Ga2 P1 Sb1 (112) in #115; r2SCAN; E_surf 0.59 J/m²
iron diarsenide (FeAs2) in #58, (101) surface, non-spin-polarized; r2SCAN; E_surf 1.39 J/m²
tantalum niobium oxide TaNbO4 in #80, (100) surface; r2SCAN; E_surf 1.34 J/m²
lithium aluminum disulfide (LiAlS2) in #33, (110) surface; r2SCAN; E_surf 0.66 J/m²
barium zinc oxide Ba4ZnO in #71, (310) surface; r2SCAN; E_surf 0.32 J/m²
ZrMn6Sn6 intermetallic in #191, (10-11) surface; r2SCAN; E_surf 0.96 J/m²
Tl3AsS3 in R3m, (21-31) surface; r²SCAN+rVV10; E_surf 0.37 J/m²
palladium telluride Pd4Te in #43, (331) surface; r2SCAN; E_surf 1.04 J/m²
C1 N4 Si2 (100) in #32; r²SCAN+rVV10; E_surf 1.57 J/m²
lanthanum aluminum telluride La5AlTe4 in #87, (100) surface; r2SCAN; E_surf 0.64 J/m²
Ca3Mg2Ni13 intermetallic in #166, (10-14) surface; r²SCAN+rVV10; E_surf 1.81 J/m²
Sc3IrAl3Si2 in P-62m, (21-30) surface; PBEsol; E_surf 1.72 J/m²
strontium tungsten oxide Sr5W3O14 in #41, (011) surface; r2SCAN; E_surf 1.02 J/m²
Sc2ZnGe2 in P4/mbm, (211) surface; r2SCAN; E_surf 1.17 J/m²
zinc thioindate (ZnIn2S4) in #160, (11-20) surface; r²SCAN+rVV10; E_surf 0.70 J/m²
B3 Ca4 Li1 N6 (211) in #229; r2SCAN (remark: may be polar); E_surf 1.47 J/m²
sodium calcium osmium oxide NaCa2OsO6 in #14, (011) surface; r2SCAN; E_surf 0.78 J/m²
Rb2Te3 in Pnma, (011) surface; r2SCAN; E_surf 0.15 J/m²
C1 N1 Zr4 (211) in #74; PBEsol; E_surf 2.15 J/m²
dibismuth trisulfate (Bi2(SO4)3) in #15, (110) surface; r2SCAN; E_surf 0.35 J/m²
LiSrCd4 intermetallic in #187, (11-21) surface; r2SCAN; E_surf 0.69 J/m²
sodium heptafluoroniobate(V) (Na2NbF7) in #15, (201) surface; r2SCAN; E_surf 0.30 J/m²
Th2S3-type dititanium trioxide (100) in #62; r2SCAN; E_surf 1.70 J/m²
zinc tin antimonide (ZnSnSb2) in #122, (001) surface; r2SCAN; E_surf 0.61 J/m²
Hf2NiGa3 in Cm, (20-1) surface, no spin; r2SCAN; E_surf 1.67 J/m²
cesium erbium zinc telluride CsErZnTe3 in #63, (010) surface; r²SCAN+rVV10; E_surf 0.30 J/m²
holmium aluminum chloride HoAl3Cl12 in #151, (10-12) surface; r²SCAN+rVV10 (remark: perhaps lowered by a distortion); E_surf 0.17 J/m²
V5Cr in Cmmm, (130) surface; r²SCAN+rVV10; E_surf 2.84 J/m²
bismuth nickel telluride BiNiTe in #198, (211) surface, non-spin-polarized; r²SCAN+rVV10; E_surf 0.77 J/m²
Na7Cd2 intermetallic in #164, (12-33) surface; r²SCAN+rVV10; E_surf 0.38 J/m²
indium aluminum telluride InAlTe2 in #140, (100) surface; r2SCAN; E_surf 0.16 J/m²
MnCu4In intermetallic in #186, (11-22) surface; r2SCAN; E_surf 1.51 J/m²